With PBE, we obtain for PbZnTe<sub>2</sub> [I4/mcm] a calculated band gap of 0.00 eV.

With r²SCAN, we obtain for AgLiCl<sub>2</sub> [R-3m] a calculated band gap of 3.17 eV.